| Formula | Symmetry | System | Theory | Remark | Calculated band gap [eV] |
|---|---|---|---|---|---|
| Cu₂SbPS₆ | #8 | - | DFT (PBEsol) | - | 0.29 |
| TaRu₂Ge | - | slab model of the (100) surface, roughly 8 angstroms thick, using the ordered phase's crystallographic axes, outermost ruthenium atoms replaced by iron | HSE06 hybrid DFT | - | 0.00 |
| VCrRuGa | #216 | (110)-oriented surface, d_slab = 4.2 Å | SCAN+rVV10 | doubtful | 0.00 |
| MgSc2Ir | Fm-3m | - | PBEsol+SOC | - | 0.00 |
| NbMoS₃Se | #6 | isolated sheet, number of layers: 1 | r2SCAN meta-GGA | - | 0.00 |
| Cd₂Zn₃S₂Te₃ | #160 | (112̄0)-oriented surface, d_slab = 8.4 Å | r2SCAN meta-GGA | - | 1.98 |
| Cs₂HgClBr₃ | #71 | (100)-oriented surface, d_slab = 5.4 Å | HISS+SOC | - | 3.12 |
| SrLa₂Cu₆ | #191 | (101̄0)-oriented surface, d_slab = 19.1 Å | r2SCAN meta-GGA | - | 0.00 |
| IrCuO₄ | #109 | - | r2SCAN meta-GGA | - | 0.00 |
| CaZn₂AlSi | #119 | (100)-oriented surface, d_slab = 4.0 Å | r2SCAN+rVV10 | - | 0.00 |
| Au₄Ag₃In₂ | #12 | (001)-oriented surface, d_slab = 8.4 Å | HSEsol | - | 0.00 |
| FeCd₆ | #63 | - | mBEEF | - | 0.00 |
| RaMg₂S₃ | #71 | (010)-oriented surface, d_slab = 10.4 Å | r2SCAN+D4 | - | 2.72 |
| ZnCdSi2As4 | I-4 | - | DFT (PBEsol) | - | 0.80 |
| ordered Mg₀.₅Hg₀.₅S | #33 | (010)-oriented surface, d_slab = 12.2 Å | HSE12s | - | 2.83 |
| BaHfSn₂O₇ | #5 | - | HSE06 hybrid DFT | - | 4.01 |